Computed values

Formula & Space group & Functional & ΔE_f [eV/atom] \\
\hline
Cd6S2Se5Zn & R3m & DFT (LDA) & -0.58 \\